Simulation summary

Task: estimate the harmonic transition-state theory on optB88-vdW//rev-vdW-DF2 result for SiH₃N(CH₃)₂(ads) → SiH₂N(CH₃)₂(ads) + H(ads) on Si-terminated tetragonal WSi₂(112) (remark: the same calculation in rev-vdW-DF2 missed its lab check on barriers; the saddle has no imaginary mode on a rigid slab).
Answer: log10(kf/s⁻¹) at 200 °C 8.2, log10(kf/s⁻¹) at 300 °C 8.8, log10(kf/s⁻¹) at 400 °C 9.2, common logarithm of the rate constant of the back reaction in s⁻¹ per site, at 300 °C and unit coverages 0.3 and log₁₀ of the surface reaction probability per collision from the gas phase at 300 °C 0.0

Q: What does RPBE ΔSCF on r2SCAN+rVV10 geometries give for an N atom (bonded to 2 C and Mo, and to Ru of the surface; one of 2 alike) of intact adsorbed Mo(NMe2)4 on Ru(0001) with a quarter monolayer of atomic oxygen adsorbed at hcp hollows in a (2×2) arrangement (adsorption density 0.99 nm⁻²) (remark: its lab check passed, but had no case like this; partly dissociated, with a bond stretched by over 18%)?
A: The N 1s core-level binding energy relative to EF (calibrated against one experimental peak) is 397.87 eV.

Q: What does ωB97M(2)//PBE0-D3(BJ) give for the gas-phase reaction Al(CH3CH(CH2)CH3)F2 → Al(CH3)F2 + CH3CHCH2 (remark: the same calculation in ωB97M-V missed its lab check on main-group barriers)?
A: The activation enthalpy of an individual reaction step at 298 K is 162.0 kJ mol⁻¹.

Q: What does r2SCAN+rVV10 give for an isolated slab with 2 metal-atom layers built from bulk ferroelectric Pca21 Hf₀.₅Zr₀.₅O₂ in the (111) orientation (polar direction c, Hf/Zr/Hf/Zr plane sequence, per 45 Å² cell the positive face gains 1 F⁻ and the negative face has as many O replaced with F) (remark: not checked against measurements)?
A: The average M–O_4c bond length on the positive polar face is 2.18 Å and the mean net Bader charge of O coordinated to 4 metal atoms at the positive polar face is -1.35 e.